{"compound": "intermetallic ScZr5Al2", "space_group": "Pbam, orthorhombic", "method": "r2SCAN", "scandium electric field gradient (Vzz) [×10²¹ V/m²]": 0.42, "η of the EFG at Sc": 0.65, "Sc quadrupolar coupling magnitude [MHz]": 2.26, "highest Sc NQR frequency [MHz]": 0.463, "aluminum electric field gradient (Vzz) [×10²¹ V/m²]": 0.10, "η of the EFG at Al": 0.99}
{"compound": "intermetallic CaYMg14", "space_group": "P4/mmm, tetragonal", "method": "r2SCAN", "calcium electric field gradient (Vzz) [×10²¹ V/m²]": 0.20, "η of the EFG at Ca": 0.00, "Ca quadrupolar coupling magnitude [MHz]": 0.200, "highest Ca NQR frequency [MHz]": 0.043, "yttrium electric field gradient (Vzz) [×10²¹ V/m²]": 1.77, "η of the EFG at Y": 0.00}
{"compound": "Ba3GeI2", "space_group": "Fddd, orthorhombic", "method": "r²SCAN+rVV10", "germanium electric field gradient (Vzz) [×10²¹ V/m²]": 1.25, "η of the EFG at Ge": 0.10, "Ge quadrupolar coupling magnitude [MHz]": 5.91, "highest Ge NQR frequency [MHz]": 0.984}
{"compound": "potassium gold thorium telluride (K2Au2ThTe4)", "space_group": "C2/m, monoclinic", "method": "r²SCAN+rVV10", "potassium electric field gradient (Vzz) [×10²¹ V/m²]": -0.21, "η of the EFG at K": 0.41, "K quadrupolar coupling magnitude [MHz]": 0.303, "highest K NQR frequency [MHz]": 0.156, "thorium electric field gradient (Vzz) [×10²¹ V/m²]": 13.5, "η of the EFG at Th": 0.52}